MgO, V_O-V_Mg, lowest-energy configuration for each charge state / r2SCAN (remark: the supercell may bias an open shell's anisotropy; not checked against measurements) / lowest (most negative or least positive) strain derivative of the formation energy among defect orientations, (001) biaxial tension, charge state -1, Fermi level at the valence band maximum: -78 meV/% / maximum dE_f/dε over defect orientations for biaxial tensile strain in the (001) plane, q = -1, E_F at the VBM: -28 meV/% / minimum ∂E_form/∂ε over orientations, uniaxial tension along [110] with lateral relaxation, charge state -1, Fermi level at E_v: -37 meV/% / maximum strain derivative of the defect formation energy over orientations, uniaxial tension along [110], charge state -1, Fermi level at the VBM: -13 meV/%
O vacancy with 2 neighboring O replaced by 2 N, near the a-Al2O3/a-InGaZnO4 interface, in the amorphous Al2O3, 2.0 Å away from interface 1 / TASK (remark: one site in one model; a metastable level in HSE06; the glass itself may hold the carrier; includes a wider rearrangement of the stack; the same calculation in HSE06 missed its lab check) / Fermi level above the amorphous InGaZnO4 VBM at which charge states +3 and +2 have equal formation energy: 0.75 eV / Fermi level above the amorphous InGaZnO4 VBM at which charge states +2 and +1 have equal formation energy: 0.51 eV
GaN (0001) (otherwise H-covered, in-plane strain: −1.5%), reaction CH3* + H* → CH4(g) (recombinative desorption) at two neighbouring top atoms (Ga-CH3 and Ga-H), H-covered to 0.75 monolayer, 1.02 nm² periodic surface cell / rev-vdW-DF2//r2SCAN+rVV10 (remark: r2SCAN+rVV10 missed its lab check on barriers) / activation energy: 2.32 eV / E_a,rev (from adsorbed products): 0.53 eV
dissociative electron attachment to gas-phase CFBr yielding CBr⁻ + F / r2SCAN-D4//ωB97X-D3(BJ) (remark: not checked against measurements) / thermochemical threshold at 0 K: 3.37 eV
sapphire (Al2O3), S_O defect, M_tot = 0 μ_B at q = +2, M_tot = 1 μ_B at q = +1 / r2SCAN (remark: one charge is never the lowest (negative U); a lower electronic state was found; one vibration describes it poorly; such values missed their lab check) / mean number of phonons emitted (Huang–Rhys factor) on relaxing in charge state +2 from the charge +1 geometry: 21 / 1D effective phonon energy ħΩ, charge +2, +2/+1 CCD: 68 meV / mean number of phonons emitted (Huang–Rhys factor) on relaxing in charge state +1 from the charge +2 geometry: 80 / 1D effective phonon energy ħΩ, charge +1, +2/+1 CCD: 39 meV / emission bandwidth at 0 K for electron capture by a center of charge +2: 0.97 eV
thermal (plasma-free) ALD of Mo on Mo(110), MoOCl4 + SiH4 chemistry, doses: 10 Pa for 2 s then 100 Pa for 10 s, with 5 s purges / a mean-field microkinetic model on RPBE//rev-vdW-DF2 (worse than guessing on published processes) (remark: this model missed its lab check; saturation is unsure, as dense layers rebuild the surface; no growth of Mo, with solid Si favoured; that may be false, as this functional puts deposition too far uphill) / net Mo deposition per ALD cycle at 100 °C: 0.00 atoms/nm² / net Mo deposition per ALD cycle at 200 °C: 0.00 atoms/nm² / net Mo deposition per ALD cycle at 300 °C: 0.00 atoms/nm² / net Mo deposition per ALD cycle at 400 °C: 0.00 atoms/nm²
protolytic equilibrium [TeO(OH)2(H2O)2] ⇌ H⁺ + [TeO2(OH)(H2O)]⁻ + H2O in aqueous medium / r2SCAN-D4/SMD//B3LYP-D4 with 12 explicit outer waters (remark: the same calculation in ωB97M-V/SMD missed its lab check; the method's mean absolute error on like measurements is 2.6 log units) / −log₁₀ K_a (T = 25 °C): 4.1
wz-Al0.67Sc0.33N with a cation-site Lu concentration of 16.7%, zero stress, one Al24Sc16Lu8N48 special quasirandom structure (SQS) / r2SCAN+rVV10 (remark: not checked against measurements) / lattice parameter a: 3.390 Å / unit-cell parameter c: 4.961 Å